DFT results

Compound; Symmetry; Case; Theory; Remark; Result
Al6PAs5; C222, #21; tin substituting for arsenic (Sn_As) (site 1 of 3), substituted fraction x = 1/10; r2SCAN; doubtful; calculated largest E_g near the Fermi energy 0.883 eV
ordered Cd0.5Hg0.5S0.5Se0.5; P3m1, #156; neutral selenium vacancy (V_Se) (site 2 of 3), 36-atom supercell; PBEsol; -; calculated E_LUMO − E_HOMO 0.132 eV
ScGa4Al3N8; Cm; neutral Ga-on-Al antisite (site 2 of 3), 32-atom cell; HSE06; -; "mean radial shift ⟨Δr⟩ of the defect's first neighbours (negative if inward) 0.048 Å; max. displacement of host atoms 0.059 Å"
LaRh2Cu4; I4/mmm, #139; neutral antisite rhodium on the copper sublattice (Rh_Cu), relative to the pure elements, supercell of 28 atoms; r2SCAN; -; formation enthalpy -0.26 eV
ordered InP0.5Sb0.5; P-3m1, #164; neutral antisite indium on the phosphorus sublattice (In_P) (site 2 of 2), 36-atom supercell; HSE06; -; near-Fermi-level density of states (DOS, window half-width ≈ 0.4 eV) 0.378 states/eV per atom
ScPt2Si2; P4/nmm, #129; (100) surface plane, d_slab = 9.7 Å; r2SCAN; -; work function 4.55 eV
MgHf12Al3; P4/mmm, #123; neutral hafnium self-interstitial (Hf_i), 32-atom supercell; r2SCAN; -; max. displacement of host atoms 2.751 Å
WRh2; I41/amd; (101) surface, 7.6 Å film; PET-MAD-S 1.6 (machine-learned potential); -; surface energy γ 3.26 J m-2
TiS2 (titanium disulfide); I41/amd, #141; indium substituting for titanium (In_Ti), substituted fraction x = 1/8; LDA; -; calculated E_LUMO − E_HOMO 0.000 eV
LaCu3P2; C2/m; (100) surface, 6.6 Å film; MACE-MPA-0 (machine-learned potential); -; surface energy γ 1.24 J m-2
GaB2P2Sb; P3m1, #156; (11-20) surface plane, d_slab = 9.0 Å; PBEsol; -; surface energy γ 0.85 J m-2
CaY3Pt8; P3m1, #156; iridium substituting for platinum (Ir_Pt) (site 2 of 4), substituted fraction x = 1/24; HSE06; -; near-Fermi-level density of states (DOS, window half-width ≈ 0.4 eV) 0.465 states/eV per atom
La2Pd5P2; P4/mmm; S substituting for P, 1 in 8; SG4; -; near-Fermi-level density of states (DOS, window half-width ≈ 0.4 eV) 0.354 states/eV per atom
MgSc2Ir; Fm-3m, #225; hafnium substituting for scandium (Hf_Sc), substituted fraction x = 1/16; r2SCAN; -; substitution energy E_sub 0.17 eV
Pt5Al; P4/mmm, #123; (110) surface plane, d_slab = 9.8 Å; MGGAC; -; near-Fermi-level density of states (DOS, window half-width ≈ 0.2 eV) 0.858 states/eV per atom
Sr2IrNi3Sn4; P-4m2, #115; cobalt substituting for nickel (Co_Ni) (4-fold site), substituted fraction x = 1/12; SevenNet-0 (machine-learned potential); -; substitution energy E_sub 0.60 eV